{"compound": "MgCd2HgTe4", "space_group": "I-4", "system": "P_Te, 1 out of 16", "method": "DFT-r2SCAN", "lattice parameter along the a axis [angstrom]": 6.510, "c [angstrom]": 12.92, "average of the 4 shortest interatomic distances from the doping site [angstrom]": 2.504, "per-atom volume change ΔV/V0 [%]": -2.125}
{"compound": "Ca5In", "space_group": "P4/mmm", "method": "DFT-r2SCAN", "lattice parameter along the a axis [angstrom]": 3.871, "c [angstrom]": 15.26}
{"compound": "BaSrBiSbO6", "space_group": "R3", "method": "DFT-r2SCAN", "lattice parameter along the a axis [angstrom]": 6.050, "c [angstrom]": 14.47}
{"compound": "MgAu6In", "space_group": "P-6m2", "method": "DFT-r2SCAN", "lattice parameter along the a axis [angstrom]": 5.837, "c [angstrom]": 4.839}
{"compound": "Y3NiAlS7", "space_group": "P63", "system": "Cl_S (site 3 of 3), 1 out of 14", "method": "DFT-r2SCAN", "lattice parameter along the a axis [angstrom]": 9.568, "c [angstrom]": 6.169, "average of the 5 shortest interatomic distances from the doping site [angstrom]": 2.896, "per-atom volume change ΔV/V0 [%]": 0.359}
{"compound": "2H-MoTe2", "space_group": "P63/mmc", "system": "Al substituting for Mo, 1 in 8", "method": "r2SCAN+rVV10", "lattice parameter along the a axis [angstrom]": 3.585, "c [angstrom]": 14.11, "average of the 6 shortest interatomic distances from the doping site [angstrom]": 2.784, "per-atom volume change ΔV/V0 [%]": 1.927}
{"compound": "chalcopyrite copper aluminum sulfide", "system": "Hg_Cu, dopant: Hg, 6.25%", "method": "DFT-r2SCAN", "lattice parameter along the a axis [angstrom]": 5.338, "c [angstrom]": 10.50, "average of the 4 shortest interatomic distances from the doping site [angstrom]": 2.686, "per-atom volume change ΔV/V0 [%]": 1.813}
{"compound": "CaCo2Ga3", "space_group": "Cmcm", "method": "DFT-r2SCAN", "lattice parameter along the a axis [angstrom]": 9.717, "unit-cell edge length b [angstrom]": 7.602, "c [angstrom]": 5.208}
{"compound": "NbW3Mo2", "space_group": "P4/mmm", "method": "DFT-r2SCAN", "lattice parameter along the a axis [angstrom]": 3.180, "c [angstrom]": 9.561, "crystal density [g/cc]": 14.37, "average nearest-neighbor distance [angstrom]": 2.745, "minimum distance between any two atoms [angstrom]": 2.735}
{"compound": "In3Ga2Al3P8", "space_group": "Cm", "system": "Hg_Ga (site 1 of 2), 1 out of 4", "method": "DFT-r2SCAN", "lattice parameter along the a axis [angstrom]": 26.32, "unit-cell edge length b [angstrom]": 3.995, "c [angstrom]": 6.892, "average of the 4 shortest interatomic distances from the doping site [angstrom]": 2.529, "per-atom volume change ΔV/V0 [%]": 1.232}
{"compound": "Ag2CdSiS4", "space_group": "I-42m", "method": "DFT-r2SCAN", "lattice parameter along the a axis [angstrom]": 5.549, "c [angstrom]": 11.57, "crystal density [g/cc]": 4.514, "average nearest-neighbor distance [angstrom]": 2.295, "minimum distance between any two atoms [angstrom]": 2.139}
{"compound": "Ca3Cu8Ga3", "space_group": "P-1", "system": "Sc_Ca (15-fold site), 1 out of 6", "method": "DFT-r2SCAN", "lattice parameter along the a axis [angstrom]": 4.174, "unit-cell edge length b [angstrom]": 7.801, "c [angstrom]": 7.904, "average of the 15 shortest interatomic distances from the doping site [angstrom]": 2.977, "per-atom volume change ΔV/V0 [%]": -2.080}
{"compound": "Te4O9", "space_group": "R-3", "system": "Al substituting for Te (6-fold site), 1 in 8", "method": "r2SCAN+rVV10", "lattice parameter along the a axis [angstrom]": 9.363, "c [angstrom]": 14.45, "average of the 6 shortest interatomic distances from the doping site [angstrom]": 1.917, "per-atom volume change ΔV/V0 [%]": -1.388}
{"compound": "Zn8S5Se3", "space_group": "Pmm2", "method": "DFT-r2SCAN", "lattice parameter along the a axis [angstrom]": 3.883, "unit-cell edge length b [angstrom]": 15.56, "c [angstrom]": 5.483}
{"compound": "SnPtS3Se", "space_group": "Cm", "system": "Al_Pt, 1 out of 6", "method": "r2SCAN+D3(BJ)", "lattice parameter along the a axis [angstrom]": 13.24, "unit-cell edge length b [angstrom]": 3.585, "c [angstrom]": 6.289, "average of the 6 shortest interatomic distances from the doping site [angstrom]": 2.479, "per-atom volume change ΔV/V0 [%]": 0.341}
{"compound": "La2AsTe", "space_group": "R-3m", "system": "Pb_As, dopant: Pb, 14.3%", "method": "DFT-r2SCAN", "lattice parameter along the a axis [angstrom]": 4.482, "c [angstrom]": 22.42, "average of the 6 shortest interatomic distances from the doping site [angstrom]": 3.192, "per-atom volume change ΔV/V0 [%]": 1.726}
{"compound": "MAX-phase Ta2GaC", "system": "Hg_Ga, 1 out of 8", "method": "DFT-r2SCAN", "lattice parameter along the a axis [angstrom]": 3.117, "c [angstrom]": 13.64, "average of the 12 shortest interatomic distances from the doping site [angstrom]": 2.999, "per-atom volume change ΔV/V0 [%]": 1.298}
{"compound": "PtAgCu6", "space_group": "P4/mmm", "method": "DFT-r2SCAN", "lattice parameter along the a axis [angstrom]": 3.710, "c [angstrom]": 7.390}
{"compound": "Ir2CoPt", "space_group": "P4mm", "system": "Pd_Co, 1 out of 8", "method": "DFT-PBEsol", "lattice parameter along the a axis [angstrom]": 2.695, "c [angstrom]": 7.476, "average of the 12 shortest interatomic distances from the doping site [angstrom]": 2.681, "per-atom volume change ΔV/V0 [%]": 1.092}
{"compound": "In5Al2N2P5", "space_group": "Imm2", "method": "DFT-r2SCAN", "lattice parameter along the a axis [angstrom]": 3.865, "unit-cell edge length b [angstrom]": 3.942, "c [angstrom]": 38.17}
{"compound": "Mg2Hg3SSe4", "space_group": "Cm", "method": "DFT-r2SCAN", "lattice parameter along the a axis [angstrom]": 7.396, "unit-cell edge length b [angstrom]": 4.276, "c [angstrom]": 17.55, "crystal density [g/cc]": 6.032, "average nearest-neighbor distance [angstrom]": 2.592, "mean Hg–neighbor distance (4 nearest neighbors) [angstrom]": 2.653}
{"compound": "In3Al2P5", "space_group": "Cm", "method": "DFT-PBEsol", "lattice parameter along the a axis [angstrom]": 6.990, "unit-cell edge length b [angstrom]": 4.047, "c [angstrom]": 16.65, "crystal density [g/cc]": 3.940, "average nearest-neighbor distance [angstrom]": 2.431, "mean Al–neighbor distance (4 nearest neighbors) [angstrom]": 2.414}
{"compound": "hexagonal MnCoGe", "system": "Pd_Co, 1 out of 12", "method": "DFT-r2SCAN", "lattice parameter along the a axis [angstrom]": 4.087, "c [angstrom]": 5.369, "average of the 11 shortest interatomic distances from the doping site [angstrom]": 2.681, "per-atom volume change ΔV/V0 [%]": 1.648}
{"compound": "Cu2HgSnTe4", "space_group": "I-42m", "system": "Pd_Sn, 1 out of 4", "method": "DFT-r2SCAN", "lattice parameter along the a axis [angstrom]": 6.236, "c [angstrom]": 12.17, "average of the 4 shortest interatomic distances from the doping site [angstrom]": 2.601, "per-atom volume change ΔV/V0 [%]": -2.328}